DFT results

* trigonal Al4Ti8CN3 (P-3m1), under biaxial strain of +0.75% in the (10-10) plane: PBE unit cell dimension c 27.50 Å, D_calc 4.167 g/cc, average nearest-neighbor distance 2.280 Å, shortest center-to-vertex distance in the N coordination polyhedron 2.083 Å, longest N bond length in the first coordination shell 2.100 Å, strain component in the direction normal to (10-10) -0.360 %
* Mg2Ir5CoB2 (P4/mbm): PBE magnetic moment per atom 0.27 Bohr magnetons per atom